DFT results

r2SCAN predicts that MgHg<sub>2</sub>Be<sub>2</sub>S<sub>5</sub> in I-4m2 has a formation energy of -0.8 eV/atom. r2SCAN gives NbPt5Zn2 in I4/mmm (-3% biaxial strain in the (001) plane) a volume of 15 Å³/atom.